## β-Ga2O3 [C2/m], Vac(Ga), charge -2, spin 1/2, on the Ga site with 4 O at a mean 1.84 Å, about Cs symmetry, nucleus: Ga with 4 O at 1.82 to 1.87 Å, 3.26 Å from the atom with the most spin, mean of 2 alike
hybrid DFT (HSE06) results
remark: the state is in doubt; the isotropic part lacks core polarization
⁶⁹Ga isotropic hyperfine coupling: -3.13 MHz
b(⁶⁹Ga) (axial hf term, A∥ = a + 2b): 0.42 MHz

## wurtzite GaN [P63mc], Si on Ga's site next to a vacancy of Ga, charge +1, spin 3/2, about C1 symmetry, nucleus: Ga with 4 N at 1.92 to 1.98 Å, 4.75 Å from the atom with the most spin
hybrid DFT (HSE06) results
remark: a state with opposed spins is lower; the ground state is unsure; the isotropic part lacks core polarization
⁶⁹Ga isotropic hyperfine coupling: -35.1 MHz
b(⁶⁹Ga) (axial hf term, A∥ = a + 2b): 0.28 MHz

## monoclinic GaInO4Zn [P2/m], Pt(Ga), Ga and Zn ordered in rows, charge 0, spin 1/2, about Cs symmetry, nucleus: Ga with 5 O at 1.88 to 2.14 Å, 5.46 Å from the atom with the most spin
DD-PBE0 on HSE06 geometries results
remark: the isotropic part lacks core polarization
⁶⁹Ga isotropic hyperfine coupling: 7.50 MHz
b(⁶⁹Ga) (axial hf term, A∥ = a + 2b): 0.45 MHz